[r²SCAN] In7AlN8 [Cm], point defect V_N⁰ (site 1 of 6), supercell of 32 atoms: theoretical widest gap near the Fermi level = 1.159 eV, theoretical gap between filled and empty levels = 0.000 eV
[GGA-PBEsol] Co2C [Pnnm], (100) surface, 10.8 Å film: magnetic moment = 0.23 μB/atom
[PBE+D3] gamma-germanium nitride: theoretical widest gap near the Fermi level = 2.223 eV, theoretical gap between filled and empty levels = 2.223 eV
[HSE06@PBE] SnGeSe2 [Pmc21], 2D sheet, 1 ML (remark: doubtful): ionization potential = 4.58 eV
[r²SCAN] Ta2NbC3 [P-6m2], neutral Nb vacancy, 36-atom cell, from the pure elements: formation energy = 4.14 eV
[GGA-PBEsol] (11-20)-oriented CdHgTe2 surface [P3m1], slab thickness = 4.6 Å: ionization potential = 5.37 eV
[PET-OMat-S (machine-learned potential)] Ag3Au3In2 [Pmm2] (remark: doubtful: it relaxed to a cell whose proportions differ from the given one's by over 8%): volume = 19.6 Å³/atom
[LDA] Al8As7Sb [Pm], point defect H_i⁰, supercell of 32 atoms (remark: doubtful): net spin moment of the cell = 0.007 μB, largest spin moment on one atom = 0.001 μB
[PET-MAD-S 1.6 (machine-learned potential)] YAlSc4In2N8 [C2/m]: volume = 11.7 Å³/atom
[GGA-PBEsol] TaC [P63mc], (11-20) surface, 6.9 Å film: theoretical band gap = 0.00 eV
[GGA-PBE] (1 0 0)-oriented mixed-valence perovskite CsAuBr3 surface, slab thickness = 4.0 Å: electron affinity = 5.12 eV
[GGA-PBEsol] InGaMgO4 [R3m], point defect O_i⁰, 28-atom host supercell, chemical potentials taken from the elemental phases: formation energy = 1.64 eV
[GGA-PBEsol] CuAu-ordered Ga2PAs, point defect O_i⁰, 32-atom host supercell, chemical potentials taken from the elemental phases (remark: doubtful: it includes the strain energy of another functional's geometry): formation energy = -1.06 eV
[revTPSS] IrCo6 [R-3]: density of states within about 0.4 eV of the Fermi level = 1.205 states/eV per atom, spin polarisation near the Fermi level = -44.05 %, largest spin moment on one atom = 1.677 μB
[GGA-PBEsol] hcp hafnium [P63/mmc]: lattice constant a = 3.154 Å, lattice constant c = 4.997 Å [lab value: a = 3.2, c = 5.06 Å (hexagonal)]
[PBE+D3] Ga10AlInP10As2 [P1], point defect Se_P (site 9 of 10), substitution level 1/10 (remark: doubtful: it includes the strain energy of another functional's geometry): substitution energy = 0.52 eV
[GGA-PBEsol] Ba2TiPbO6 [Fm-3m], point defect Sr_Ba, substitution level 1/6: theoretical widest gap near the Fermi level = 1.555 eV, theoretical gap between filled and empty levels = 1.555 eV
[GGA-PBEsol] tin monoxide, 2D sheet (remark: doubtful: the cells may differ in a second way, such as a distortion that only some of them made, so their differences needn't come from the stated change): electron affinity = 2.61 eV
[r²SCAN] Ta3CP2 [R32] (remark: doubtful): density of states within about 0.4 eV of the Fermi level = 0.530 states/eV per atom
[LDA] (0001)-oriented β-silicon nitride surface, slab thickness = 7.3 Å: electron affinity = 4.19 eV [lab value: Si3N4 (amorphous): electron affinity 2 eV]
[rVV10] Ga4Se3S [Cm], 2D sheet, 2-layer (remark: doubtful): electron affinity = 4.38 eV
[GGA-PBEsol] (1 1 0)-oriented B2 PdAl surface [Pm-3m], slab thickness = 10.8 Å: density of states within about 0.2 eV of the Fermi level = 0.338 states/eV per atom
[r²SCAN] Cs2SeBr6 [Fm-3m]: lattice constant a = 10.88 Å
[revPBE] (0 1 0)-oriented In3AlP4 surface [Cm], slab thickness = 10.3 Å: ionization potential = 5.18 eV
[rigid-ion Morse (force field)] Mg2Zn2SnGe3O12 [R3]: elastic Debye temperature = 568.9 K
[r²SCAN] Ba2SrSnHf4O12 [I4/mmm]: electron effective mass = 0.95 m_e
[GGA-PBEsol] HfTiSi4 [C2/m]: volume = 14.9 Å³/atom
[WC] wurtzite InSb [P63mc]: theoretical band gap = 0.00 eV [lab value: InSb (cubic, F-43m): band gap 0.18 eV (300 K)]
[PET-MAD-S 1.6 (machine-learned potential)] Cd2HgZnTe4 [I-4], point defect Ga_Hg, substitution level 1/4: substitution energy = -0.24 eV
[vdW-DF-cx] CsYHgS3 [Cmcm]: theoretical band gap = 2.12 eV
[GGA-PBE] (11-20)-oriented In2PSb surface [P3m1], slab thickness = 8.7 Å: theoretical band gap = 1.10 eV
[GGA-PBE] Li2TaNbO6 [R3]: theoretical widest gap near the Fermi level = 3.559 eV, theoretical gap between filled and empty levels = 3.559 eV